First-principles data

| crystal | symmetry | theory | direct absorption at 589 nm [per μm] | efficiency of an ideal solar cell 0.5 μm thick by direct absorption [%] |
|---|---|---|---|---|
| K2TcBr6 | Fm-3m | r2SCAN+rVV10 shifted to the HSE06 gap | 0.00 | 7.1 |
| luzonite-type In0.75Ga0.25As | P-43m | r2SCAN+rVV10 shifted to the HSE06 gap | 10 | 17.2 |
| AgY5Se8 | F-43m | r2SCAN+rVV10 shifted to the HSE06 gap | 0.00 | 8.3 |
| half-Heusler ErAuSn | F-43m | r2SCAN shifted to the HSE06 gap | 49 | 0.3 |
| vacancy-ordered double perovskite Cs2PtBr6 | Fm-3m | r2SCAN+rVV10 shifted to the HSE06 gap | 0.00 | 6.4 |
| InCa3Cs4Br12 | Im-3m | r2SCAN+rVV10 shifted to the HSE06 gap | 0.00 | 2.4 |
| InNa6Br8 | Fm-3m | r2SCAN+rVV10 shifted to the HSE06 gap | 0.00 | 3.8 |
| Nowotny–Juza lithium zinc arsenide | - | r2SCAN shifted to the HSE06 gap | 4.7 | 28.3 |